interstitial O at the coincidence interface of B20 CoSi(001) with bcc Ta(110), most stable site, one solute atom per 1.15 nm², matched at 6:15 surface cells, rotated by 1°, Ta strained by 2.7% and -3.2% by r2SCAN meta-GGA (remark: an idealized interface, with no sites tried inside the Ta; may not be fully relaxed; the host has moments that may be an artifact; the interface was relaxed in a higher electronic state) => distance between the oxygen solute and its closest tantalum neighbor 2.01 Å, atoms-in-molecules (AIM) charge of the O solute atom -1.38 e, Voronoi cell volume of the O solute 11.3 Å^3